DFT results

Task: estimate the r²SCAN+rVV10 result for hexagonal La(0001) grown on hexagonal GaN(0001)B, lattice match 2 (remark: this method failed a lab check: work of separation).
Answer: work of separation 3.53 J/m²

Task: estimate the r²SCAN+rVV10 with HSE06 band edges result for TiS$_3$(001)/cubic SrZrO$_3$(110).
Answer: valence offset (film less substrate) 1.02 eV and conduction offset (film less substrate) -2.75 eV

Task: estimate the r²SCAN+rVV10 with HSE06 band edges result for Fm-3m Mg2Ge(110) on Fd-3m Ge(110), fit 3.
Answer: valence offset (film less substrate) -0.323 eV and conduction offset (film less substrate) -0.573 eV

Task: estimate the DFT (r2SCAN) result for BiGaGe7O18 (P-1).
Answer: volume 10 Å³ per atom